With GFN1-xTB (tight binding), we obtain for neutral antisite sulfur on the niobium sublattice (SNb) in NbMoS₄ (space group P6̄m2) (+3% biaxial strain in the (0001) plane, 24-atom supercell) (remark: doubtful: it relaxed to a cell whose proportions differ from the given one's by over 8%) a density of states within about 0.4 eV of the Fermi level of 0.359 states/eV per atom. With PBEsol, we obtain for Sr₂CrHfO₆ (space group Fm3̄m) a density of states within about 0.4 eV of the Fermi level of 0.303 states/eV per atom, a spin polarisation near the Fermi level of 99.96 % and a largest spin moment on one atom of 1.869 μB. With PBE, we obtain for Sc substituting for Al in B2 AlRu (space group Pm-3m) (12.5% Sc) (remark: doubtful) a density of states within about 0.4 eV of the Fermi level of 0.751 states/eV per atom. Calculations on a neutral silicon-site vacancy (VSi) (site 1 of 3) in NbSi₃C₄ (space group P3m1) (32 atoms/cell) with optB88-vdW yield a density of states within about 0.4 eV of the Fermi level of 0.298 states/eV per atom. Calculations on an antimony atom occupying a silicon lattice site (SbSi) (10-fold site) in PdCuSi₂Ge₂ (space group R3m) (1 out of 8) with r2SCAN yield a density of states within about 0.4 eV of the Fermi level of 0.327 states/eV per atom. With PBE, we obtain for Ta₃Nb₂C₅ (space group C2/m) a density of states within about 0.4 eV of the Fermi level of 0.327 states/eV per atom. Calculations on a substitutional molybdenum impurity (MoW) in W (1 out of 32) with PBEsol yield a density of states within about 0.4 eV of the Fermi level of 0.469 states/eV per atom. With PBE, we obtain for Mg3InPt4Zn4 (space group Pmm2) a density of states within about 0.4 eV of the Fermi level of 0.298 states/eV per atom. With PBE, we obtain for a neutral nitrogen-site vacancy (VN) in ZrN (space group P6₃/mmc) (36 atoms/cell) a density of states within about 0.4 eV of the Fermi level of 0.302 states/eV per atom. Calculations on In substituting for Sn in NaAgSn (space group P63/mmc) (1 in 12) with PBE+D3(BJ) yield a density of states within about 0.4 eV of the Fermi level of 0.367 states/eV per atom. With rSCAN, we obtain for alpha2-Au₃Zn a density of states within about 0.4 eV of the Fermi level of 0.210 states/eV per atom. With PBE, we obtain for Ni₃ZnPt₂ (space group C2/m) a density of states within about 0.4 eV of the Fermi level of 1.205 states/eV per atom, a spin polarisation near the Fermi level of -37.39 %, a largest spin moment on one atom of 0.472 μB, a Drude plasma energy (mean over directions) of 4.435 eV and a resistivity times mean free path, ρλ (mean over directions) of 8.944 10⁻¹⁶ Ω m². With PBE, we obtain for CuPt-ordered Ga2AsSb (space group R3m) (remark: doubtful) a density of states within about 0.4 eV of the Fermi level of 0.038 states/eV per atom. Calculations on As substituting for Sn (site 1 of 2) in Pd3Ag2CuSn2 (space group Pmm2) (25% As) with r2SCAN yield a density of states within about 0.4 eV of the Fermi level of 0.379 states/eV per atom. With LDA, we obtain for Zr₄CN₃ (space group Pmmm) a density of states within about 0.4 eV of the Fermi level of 0.315 states/eV per atom. Calculations on a sulfur atom occupying a phosphorus lattice site (SP) (next to 6 Nb) in TaNb₃As₂P₂ (space group Pmm2) (with 25% sulfur) with r²SCAN+rVV10 yield a density of states within about 0.4 eV of the Fermi level of 0.296 states/eV per atom. Calculations on an oxygen atom occupying a nitrogen lattice site (ON) (next to 4 Hf, 1 Ti and 1 Zr) in Hf₂ZrTi₂N₅ (space group I4/mmm) (with 10% oxygen) with PBE yield a density of states within about 0.4 eV of the Fermi level of 0.387 states/eV per atom. Calculations on Au substituting for Pt in Pt2Ga3 (space group P-3m1) (1 in 12) with r²SCAN+rVV10 yield a density of states within about 0.4 eV of the Fermi level of 0.213 states/eV per atom. With PBEsol, we obtain for a zinc atom occupying an aluminum lattice site (ZnAl) (site 2 of 4) in TiTaAl₄ (space group Amm2) (1 out of 24) a density of states within about 0.4 eV of the Fermi level of 0.429 states/eV per atom. With r2SCAN, we obtain for a chlorine atom occupying a tellurium lattice site (ClTe) (site 1 of 2) in ScTe (space group P6₃/mmc) (with 6.25% chlorine) a density of states within about 0.4 eV of the Fermi level of 0.650 states/eV per atom. With PBEsol, we obtain for a neutral Os vacancy in orthorhombic OsB2 (space group Pmmn) (24-atom cell) a density of states within about 0.4 eV of the Fermi level of 0.239 states/eV per atom. Calculations on a neutral Sn interstitial in Si2GeSn (space group R3m) (52-atom cell) with LDA yield a density of states within about 0.4 eV of the Fermi level of 0.135 states/eV per atom. With PBEsol, we obtain for a neutral N vacancy in HfMoN2 (space group P3m1) (36-atom cell) a density of states within about 0.4 eV of the Fermi level of 0.457 states/eV per atom. Calculations on Ge₅Sn₃ (space group Pm) with r2SCAN yield a density of states within about 0.4 eV of the Fermi level of 0.060 states/eV per atom. With r2SCAN, we obtain for YScFe₄ (space group F4̄3m) a density of states within about 0.4 eV of the Fermi level of 0.688 states/eV per atom, a spin polarisation near the Fermi level of -32.05 % and a largest spin moment on one atom of 2.251 μB. Calculations on Ca₃Hf₃Sn₂C₂ (space group P4̄m2) with r2SCAN (remark: doubtful: the average over energy may be far from the value at the Fermi level itself, and can even change the other way) yield a density of states within about 0.4 eV of the Fermi level of 0.454 states/eV per atom. Calculations on WV₆N₇ (space group R3̄) with vdW-DF-cx yield a density of states within about 0.4 eV of the Fermi level of 0.686 states/eV per atom. With r2SCAN, we obtain for FeCo₂Sn₃ (space group Pmma) a density of states within about 0.4 eV of the Fermi level of 0.797 states/eV per atom, a spin polarisation near the Fermi level of -32.52 % and a largest spin moment on one atom of 2.527 μB. With PBE+D3(BJ), we obtain for a scandium atom occupying a tantalum lattice site (ScTa) in TaNbS₃Se (space group P3m1) (1 out of 4) a density of states within about 0.4 eV of the Fermi level of 0.589 states/eV per atom. Calculations on an arsenic atom occupying a selenium lattice site (AsSe) in FeSe (space group P6₃/mmc) (with 6.25% arsenic) with PBEsol yield a density of states within about 0.4 eV of the Fermi level of 1.043 states/eV per atom, a spin polarisation near the Fermi level of -27.99 %, a net spin moment of the cell of 25.45 μB and a largest spin moment on one atom of 1.785 μB. With PBEsol, we obtain for Si substituting for Ge (site 1 of 3) in TiFe6Ge6 (space group P6/mmm) (5.56% Si) a density of states within about 0.4 eV of the Fermi level of 0.967 states/eV per atom, a spin polarisation near the Fermi level of -25.80 %, a net spin moment of the cell of 28.46 μB and a largest spin moment on one atom of 1.610 μB. Calculations on Ga substituting for Sn (site 2 of 2) in Sn2SiGe3 (space group P3m1) (1 in 8) with PBE yield a density of states within about 0.4 eV of the Fermi level of 0.137 states/eV per atom.